Computed values

scandium gallium oxide ScGaO3 [#15], oxygen-site phosphorus (next to 1 Ga and 2 Sc), substituted fraction x = 1/24; DFT-HSE06; theoretical largest energy gap near the Fermi level: 1.710 eV; theoretical electronic gap between occupied and empty levels: 1.710 eV; net spin magnetic moment per cell: 1 Bohr magnetons; largest atomic spin magnetic moment: 0.398 Bohr magnetons
tungsten titanium vanadium carbide WTi2VC4 [#166], neutral antisite vanadium on the tungsten sublattice, relative to the pure elements, supercell of 32 atoms; r2SCAN+SOC; energy of formation: -1.34 eV